Simulation summary

ordered Ga2S2Te0.5Se0.5 [Imm2] was studied in DFT (r2SCAN), where its ΔH_mix relative to Ga2S2Te (I41md) and Ga2S2Se (I41md) equals 1.500 meV/atom.